Al migration along the Σ9 (221)[1-10] symmetrical tilt grain boundary in fcc Ir was studied in r²SCAN (remark: this method missed its lab check), where its E_m(Al_Ir–V_Ir) along [1-10] equals 1.57 eV, its E_m(Al_Ir–V_Ir) along [11-4] equals 1.84 eV, its aluminum interstitial or interstitialcy migration barrier in the [1-10] direction equals 1.01 eV and its aluminum interstitial or interstitialcy migration barrier in the [11-4] direction equals 3.34 eV.

the oxidation of the Si–H bond in SiH3-H by H2SO5 in aqueous solution (one-step oxidation by 1 molar preassociated etchant with 3 added explicit waters) was studied in ωB97M-V/SMD//B3LYP-D4 (remark: this method missed its lab check; B3LYP-D4 and ωB97M-V disagree, so the saddle may be misplaced; probably too high, as this functional overestimates saddles with a long O-O bond), where its Gibbs free energy of activation ΔG‡ at 25 °C for the greatest climb from the reactants or any previously reached minimum equals 154.0 kJ mol⁻¹ and its log10 of the Eyring rate constant per bond (s⁻¹) at 25 °C and 1 M preassociated etchant equals -14.2.

Within r²SCAN on HSE06 geometries, a nearest-neighbor Mg_Hf–Sr_Hf pair in HZO (space group Pc) (polar orthorhombic phase, Hf and Zr in alternate (001) planes, charge -1, spin 1/2, about C1 symmetry, nucleus: O with 1 O at 1.33 Å, 1 Mg at 2.13 Å and 1 Zr at 2.27 Å, with the most spin) (remark: this charge is never the stable one) is found to have a ¹⁷O quadrupolar coupling constant C_Q of -15.2 MHz and a site spin magnetisation (Voronoi-cell integration) of 0.410 electrons.

Within LC-ωPBE-D3(BJ)/SMD//B3LYP-D4, N(CH3)4⁺-assisted Ge–Si cleavage by aqueous OH⁻ in the GeH(OH)2-SiH3 model of SiGe (3 additional explicit water molecules, 1 M preassociated etchant, associative pathway) (remark: this method missed its lab check; ωB97M-V's barriers for Ge and SiGe are far above those from measured etch rates) is found to have a Gibbs free energy of activation ΔG‡ at 25 °C for the greatest climb from the reactants or any previously reached minimum of 87.9 kJ mol⁻¹ and a log10 of the Eyring rate constant per bond (s⁻¹) at 25 °C and 1 M preassociated etchant of -2.6.

Within transition-state theory on r²SCAN+rVV10, the etch step (*Ge)2(*GeI)GeI + HF(g) → (*Ge)2(*GeI)GeF + HI(g) (HF replacing I) on Ge(100) 2×1 with both atoms of every dimer bearing one I (cell area 1.28 nm²) (remark: this method missed its lab check on barriers) is found to have a log10 of the gas-surface reaction rate per open site in s⁻¹ at 1 Torr and 25 °C, gas phase as the initial state of -11.8, a log10 of the gas-surface reaction rate per open site in s⁻¹ at 1 Torr and 250 °C, gas phase as the initial state of -5.4, a log10 of the gas-surface reaction rate per open site in s⁻¹ at 1 Torr and 600 °C, gas phase as the initial state of -1.9, a common logarithm of the elementary-step rate constant in s⁻¹ at 25 °C, referenced to the adsorbed state of -6.6 and a common logarithm of the elementary-step rate constant in s⁻¹ at 250 °C, referenced to the adsorbed state of 1.1.

The point defect Be_In in bixbyite indium oxide (space group Ia-3) (charge 0, spin 1/2, on the In site with 6 O at a mean 2.19 Å, about C1 symmetry, nucleus: In with 6 O at 2.14 to 2.28 Å, 2.25 Å from the atom with the most spin) was studied in PBEsol on HSE06 geometries (remark: a lower, rearranged state exists), where its quadrupolar coupling constant C_Q of ¹¹⁵In equals 167 MHz and its site spin magnetisation (Voronoi-cell integration) equals -0.004 electrons.

Within HISS, the point defect C_O in α-alumina (total magnetic moment 0 μB for q = +4 and 1 μB for q = +3) (remark: it has rearranged away from the named sites; the same atoms are lower as another defect; an unsure charge correction) is found to have a configuration-coordinate difference ΔQ between the q = +4 and q = +3 equilibrium geometries of 1.97 amu^½ Å and a largest atom displacement on changing charge state, +4/+3 of 0.28 Å.

Within ωB97M-V/C-PCM//B3LYP-D4, the aqueous oxidation of the Si-Si bond of SiF3-SiH(SiH3)2 (a cluster model of silicon) by HO2⁻ (3 further explicit waters, etchant at 1 mol/L, an alternative to the lowest path found, multistep oxidation) (remark: this method missed its lab check; rough, as a constrained structure stands in for a saddle) is found to have a Gibbs free energy of activation ΔG‡ at 25 °C for the greatest climb from the reactants or any previously reached minimum of 50.3 kJ mol⁻¹.

P on Si's site next to interstitial H in ZrSiO4 (space group I41/amd) (charge 0, Cs symmetry) was studied in RPBE at r²SCAN's lattice, where its d(P–H) at the defect equals 1.400 Å.

The recoil ejection of HfCl from the surface of rearranged form of bare monoclinic HfO2(001), then modified (added HCl: 2.8 per nm²) (HfCl recoiling as a unit along the outward normal, bound to the surface by 5 Hf–O bonds, its Hf initially 2.05 Å below the uppermost atom, 1.06 nm² supercell at 0 K) was studied in r²SCAN molecular dynamics (remark: not checked against measurements; may be off, as the trajectory didn't conserve energy well; it passes close to another atom; the threshold for a recoil of one of its atoms alone could be quite different), where its threshold recoil energy at which the Hf leaves as HfClO(OH) equals 17.6 eV.

Within r²SCAN+rVV10, tetragonal P4mm PbTiO3 (001) grown on a SrO-terminated SrRuO3(001) bottom electrode and capped with a Pd(001) top electrode, in short circuit (17 cation layers ending in TiO2, cubic perovskite SrRuO3 and fcc Pd coherently strained to the film, ideal abrupt interfaces, single-domain, P ↓, layers numbered downward from the top) (remark: not checked against measurements) is found to have an out-of-plane polar off-centering of cations relative to anions in cation plane 13 of 0.25 Å, an out-of-plane polar off-centering of cations relative to anions in cation plane 14 of 0.32 Å, an out-of-plane polar off-centering of cations relative to anions in cation plane 15 of 0.24 Å, an out-of-plane polar off-centering of cations relative to anions in cation plane 16 of 0.29 Å and an out-of-plane polar off-centering of cations relative to anions in cation plane 17 of 0.19 Å.

Within r²SCAN with HSE06 band edges, the point defect Fe_i in YAG garnet (remark: a lower state may be missing; less sure for a partly filled d or f shell; a charge may not be stable; the host's gap may be too narrow) is found to have a trap level E_t − E_v (0/1+) of 5.61 eV, a trap depth E_c − E_t (0/1+) of 0.65 eV, a trap level E_t − E_v (1−/0) of 5.64 eV and a trap depth E_c − E_t (1−/0) of 0.62 eV.

Within r²SCAN+rVV10, polar o-HfO2 with 12.5% of the cations replaced by Sc and 3.12% of the O sites left vacant as compensation ((111) film with ε_xx = ε_yy = +2% in the film plane, one Hf28Sc4O62 SQS supercell, homogeneous reversal, former spacer layers carrying the polarization afterwards and former polar layers acting as spacers) is found to have a V_TS per cation of 33.67 Å³ and a calculated electronic band gap (at the transition state) of 4.4 eV.

C2H5(ads) on Ru(0001) (1.9 CH3C5H4/nm² preadsorbed) (A = 1.59 nm²) was studied in optB88-vdW//rev-vdW-DF2 (remark: the same calculation in rev-vdW-DF2 missed its lab check on clean surfaces), where its formation energy referenced to gas-phase CH4 and H2 equals 0.98 eV.

Within harmonic transition-state theory on r²SCAN+rVV10//rev-vdW-DF2, the elementary step SiH3CH3* → SiH2CH3* + H* on CoSi(100) (Co/Si termination, Cl precoverage 8.5 nm⁻²) (A = 1.17 nm²) (remark: the same calculation in rev-vdW-DF2 missed its lab check on clean surfaces' barriers; the surface itself rearranges; the energy of spin polarization is rev-vdW-DF2's; the slab's lower magnetic state isn't used) is found to have a log10 of the forward rate constant in s⁻¹ at 200 °C of 1.3, a log10 of the forward rate constant in s⁻¹ at 300 °C of 2.9, a log10 of the forward rate constant in s⁻¹ at 400 °C of 4.0 and a log10 of the reactive sticking coefficient at 300 °C, neglecting site blocking by the layer of -9.6.

Within RPBE, P at the Σ13 (320)[001] symmetric tilt grain boundary in fcc Cu (one solute atom per 0.69 nm²) (remark: only its sign in r2SCAN was checked against measurements) is found to have a Δ(2γ_int) per solute atom in the Rice-Wang model, solute at its most stable site on either fracture surface (negative = embrittling) of -0.59 eV.